amorphous Nd0.6Ti0.4O1.7 on GaN; r2SCAN with hybrid band edges (remark: a learned potential made the glass; this method failed a lab check: barrier for electrons; 4f levels left out); electron barrier height 1.408 eV
ZrOs on 4H-SiC(0001); r2SCAN with HSE06 band edges (remark: this method failed its lab check); Ec − EF at the interface 1.43 eV; EF − Ev at the interface 1.71 eV
monoclinic LuNbO₄(110) covered by bcc Mo(100); r2SCAN+rVV10 with HSE06 band edges (remark: this method failed a lab check: a barrier's change between two metals on one substrate); Ec − EF at the interface 1.23 eV; EF − Ev at the interface 3.98 eV
V(110) on top of Y₂O₃(110); r2SCAN+rVV10 with HSE06 band edges; Ec − EF at the interface 1.41 eV